PtCs₂P₂ (Cmcm) by HSE06 => theoretical VBM–CBM gap 1.5 eV
BeSr₂Sb₂ (Ibam) by HSE06 => theoretical VBM–CBM gap 0.8 eV